{"formula": "Al1 Mn1", "sg": "P4/mmm", "case": "gold dopant on an aluminum site (AuAl), substitution level 1/16", "xc": "SOGGA", "density of states within about 0.4 eV of the Fermi level [states/eV per atom]": 0.608, "spin polarisation near the Fermi level [%]": -37.61, "net spin moment of the cell [μB]": 37.32, "largest spin moment on one atom [μB]": 2.363}